Simulation summary

r2SCAN ΔSCF on r2SCAN+rVV10 geometries predicts that a Cr atom (bonded to 6 C) of intact adsorbed Cr(CO)6 on clean Si(100)-p(2×2) surface with asymmetric dimers (coverage 0.85 per nm²) (remark: not checked against measurements; less sure for a transition metal in a compound) has an initial-state Cr 2p3/2 chemical shift referenced to Cr bonded to 6 C atoms in the free Cr(CO)6 molecule of 0.15 eV.